We ran r²SCAN on LuMg2 [I4/mmm] and found that its E_f is 0.0 eV/atom. We ran r²SCAN on La2Cu10H [Amm2] (treated as non-magnetic) and found that its E_f is -0.1 eV/atom. We ran r²SCAN+rVV10 on MoNi4 [I4/m] and found that its E_f is 0.0 eV/atom. When Cs4AuH3 [Im-3m] is calculated with r²SCAN+rVV10, the E_f is -0.3 eV/atom. When AlMoReO8 [P-1] is calculated with r²SCAN, the E_f is -2.2 eV/atom. When KSrBi2O6 [P2_1/m] is calculated with r²SCAN, the E_f is -1.6 eV/atom. When SrGaC3 [P6/mmm] is calculated with r²SCAN, the E_f is -0.3 eV/atom. When CaAl4O7 [C2/c] is calculated with r²SCAN+rVV10, the E_f is -3.3 eV/atom. Experimentally, CaAl4O7 (C2/c) has a formation enthalpy of -950.7 kcal/mol (298 K). When KPtBr3 [P2_1/c] is calculated with r²SCAN+rVV10, the E_f is -0.9 eV/atom. We ran r²SCAN on KNb3O3 [Pm-3m] and found that its E_f is -1.3 eV/atom. We ran r²SCAN on SmPdZn [P-62m] and found that its E_f is -0.7 eV/atom. When CaTbAl4 [F-43m] is calculated with r²SCAN, the E_f is -0.5 eV/atom. We ran r²SCAN on Au3InPb [P2_1/c] and found that its E_f is -0.1 eV/atom. When PbBi2Zn2Ge4O14 [C2] is calculated with r²SCAN, the E_f is -1.6 eV/atom. When Al2S3 [Cc] is calculated with HSE06+D3, the E_f is -1.2 eV/atom. In the lab, Al2S3 (P61) shows a formation enthalpy of -172.9 kcal/mol, or -1.5 eV/atom (298 K, combustion microbomb calorimetry). When Li4ZnS3 [Imm2] is calculated with r²SCAN, the E_f is -1.4 eV/atom. When CoNiBe2 [Fm-3m] is calculated with r²SCAN, the E_f is -0.4 eV/atom. When TaMo7N12 [Cm] is calculated with r²SCAN, the E_f is -0.6 eV/atom. We ran HSE on delafossite CuAlO2 [R-3m] and found that its E_f is -2.2 eV/atom. When KNdTi2O6 [P2/m] is calculated with r²SCAN, the E_f is -3.2 eV/atom. We ran r²SCAN+rVV10 on Hf2As2S7 [Pm] and found that its E_f is -1.0 eV/atom. When CaMgO2 [R-3m] is calculated with r²SCAN, the E_f is -3.0 eV/atom. When BaAg2Sn2 [I4/mmm] is calculated with GGA-PBE, the E_f is -0.4 eV/atom. When UIn3 [I4/mmm] is calculated with r²SCAN, the E_f is -0.2 eV/atom. In experiments on UIn3 (AuCu3 type, Pm-3m), the formation enthalpy is -63.7 kJ/mol (298 K, dynamic differential calorimetry).